First-principles data

[DFT-HSE06] tetragonal Ir2PtPd (P4/mmm, #123) (remark: without LO-TO splitting): top optical phonon = 210 cm-1
[PET-OMat-S (machine-learned potential)] orthorhombic ZrMoVN3 (Imm2, #44) (remark: without LO-TO splitting): top optical phonon = 789 cm-1
[MACE-MPA-0 (machine-learned potential)] tetragonal ScPtSi (I4_1md, #109) (remark: without LO-TO splitting): top optical phonon = 382 cm-1
[SevenNet-0 (machine-learned potential)] tetragonal La4Ni6Au2SiGe7 (I-42m, #121) (remark: without LO-TO splitting): top optical phonon = 299 cm-1
[MACE-MPA-0 (machine-learned potential)] triclinic CoNi2Al8 (P-1, #2) (remark: without LO-TO splitting): top optical phonon = 381 cm-1
[DFT-PBEsol] cubic Ni2SiGe (Fm-3m, #225), at 4 gigapascals (remark: without LO-TO splitting): top optical phonon = 242 cm-1
[EAM (force field)] CsCl-type TiAu (remark: without LO-TO splitting): top optical phonon = 183 cm-1
[SOGGA] rhombohedral SrGeCl6 (R-3m, #166) (remark: doubtful: it relaxed to a cell whose proportions differ from the given one's by over 8%; without LO-TO splitting): top optical phonon = 306 cm-1
[DFT-HSE06] Ti4MgSiC2 (P-6m2) (remark: without LO-TO splitting): top optical phonon = 652 cm-1
[MACE-MPA-0 (machine-learned potential)] monoclinic Co3Ag3Cu (Cm, #8) (remark: without LO-TO splitting): top optical phonon = 202 cm-1
[PET-OMat-S (machine-learned potential)] MgCd3Hg2Te6 (C2) (remark: without LO-TO splitting): top optical phonon = 236 cm-1
[MACE-MPA-0+D3(BJ) (machine-learned potential)] tetragonal Sr3TiPbO7 (I4mm, #107) (remark: without LO-TO splitting): top optical phonon = 770 cm-1
[PET-OMat-S (machine-learned potential)] TiPdAl (P63/mmc) (remark: without LO-TO splitting): top optical phonon = 307 cm-1
[MACE-MPA-0 (machine-learned potential)] tetragonal BeAg2PbSe4 (I-4, #82) (remark: without LO-TO splitting): top optical phonon = 466 cm-1
[DFT (LDA)] half-Heusler MgCuSb (F-43m, #216), +3% equibiaxial strain in (001), other strain components zero (remark: without LO-TO splitting): top optical phonon = 206 cm-1
[rVV10] C2H8ClNOPb (P-1) (remark: without LO-TO splitting): top optical phonon = 3089 cm-1
[GFN1-xTB (tight binding)] orthorhombic ZrSi3C4 (Amm2, #38) (remark: without LO-TO splitting): top optical phonon = 745 cm-1
[Stillinger-Weber (force field)] trigonal Cd3HgSSe3 (P3m1, #156) (remark: without LO-TO splitting): top optical phonon = 341 cm-1
[r2SCAN+D3(BJ)] monoclinic C20H8Cl4N2 (P2_1/c, #14) (remark: without LO-TO splitting): top optical phonon = 3222 cm-1
[DFT-r2SCAN] rhombohedral CsCl3 (R-3m, #166) (remark: without LO-TO splitting): top optical phonon = 268 cm-1
[DFT-PBEsol] Mg2InSbO6 (R3) (remark: without LO-TO splitting): top optical phonon = 678 cm-1
[MACE-MPA-0 (machine-learned potential)] tetragonal RhCu (I4_1/amd, #141) (remark: without LO-TO splitting): top optical phonon = 216 cm-1
[DFT-PBEsol] orthorhombic RuVMo2N2 (Amm2, #38) (remark: without LO-TO splitting): top optical phonon = 685 cm-1
[DFT (LDA)] rhombohedral CsBiTe2 (R3m, #160) (remark: without LO-TO splitting): top optical phonon = 129 cm-1
[rVV10] triclinic C8H6I4 (P-1, #2), at 6 gigapascals (remark: without LO-TO splitting): top optical phonon = 3115 cm-1
[PET-OMAD-S+D3(BJ) (machine-learned potential)] rhombohedral Cd3Hg2Se4Te (R3m, #160) (remark: without LO-TO splitting): top optical phonon = 201 cm-1
[SevenNet-l3i5 (machine-learned potential)] tetragonal MoMn2Al5 (I4/mmm, #139) (remark: without LO-TO splitting): top optical phonon = 347 cm-1
[PET-OMat-S (machine-learned potential)] trigonal V2CoNi2Si4 (P3m1, #156) (remark: without LO-TO splitting): top optical phonon = 353 cm-1
[CHGNet 0.3.0 (machine-learned potential)] trigonal BaHfV2O8 (P-3m1, #164) (remark: without LO-TO splitting): top optical phonon = 907 cm-1
[r2SCAN+D3(BJ)] C28H16S2 (P21/c) (remark: without LO-TO splitting): top optical phonon = 3256 cm-1
[DFT-r2SCAN] cubic V2Si2O7 (Fd-3m, #227) (remark: without LO-TO splitting): top optical phonon = 927 cm-1
[MACE-MPA-0 (machine-learned potential)] Ru7Ni (Pmmm) (remark: without LO-TO splitting): top optical phonon = 192 cm-1